Computed values

DFT-PBE predicts that Hg2ZnS2Se (space group #156) has a ΔHf of -0.33 eV atom⁻¹.
optB88-vdW gives Al substituting for Sn in Au2ZnSnTe4 (space group I-42m) (1 in 4) (remark: doubtful: it includes the strain energy of another functional's geometry) a substitution energy of -0.98 eV.
DFT-PBEsol gives ordered Ga0.2Al0.8P (space group #82) (remark: without LO-TO splitting) a top zone-centre optical mode of 436 cm^-1.
DFT-PBEsol gives YLu3Hf8Zr4 (space group #187) a density of 10.84 g/cm^3, a mean nearest-neighbour distance of 3.126 Å, a length of lattice vector a of 6.453 Å, a unit-cell edge length c of 10.22 Å, an average distance between Lu and its 12 nearest neighbours of 3.226 Å and an average distance between Y and its 12 nearest neighbours of 3.232 Å.
DFT (LDA) gives the (110) face of chalcopyrite copper gallium diselenide (space group #122) (film 7.9 angstroms in thickness) an electron affinity (EA) of 4.20 eV. As measured, CuGaSe2 (I-42d) has an electron affinity of 4 eV.
DFT (LDA) predicts that PbCdTe2 (space group R-3m) has a Fermi-surface average of vF of 5.648 10⁵ m/s.
SCAN gives Sn3Ag4In5 (space group Cm) a DOS within ~0.4 eV of EF of 0.367 states/eV per atom.
DFT-PBEsol gives the (100) face of ordered Hg0.2Mg0.8Te (space group #82) (film 5.1 angstroms in thickness) a surface energy per unit area of 0.46 J/m^2.
DFT-PBE predicts that the (110) surface of thortveitite-type Cd2As2O7 (space group C2/m) (16.7 Å film) has an ionisation energy of 7.24 eV.
rigid-ion Morse (force field) gives ordered Ba3Si0.5Ge0.5O5 (space group #121) a ΘD (elastic) of 316.8 K.
r²SCAN+rVV10 predicts that a (11-20) slab of CoFe (approx. thickness 9 Å, Mo instead of the outermost Fe) (remark: doubtful) has a magnetic moment per atom of 1.55 μB/atom.
DFT-r2SCAN predicts that Sb substituting for Te (next to 2 Cd, 1 Mg and 1 Zn) in MgCd2ZnTe4 (space group Amm2) (1 in 16) has a substitution energy of 1.98 eV.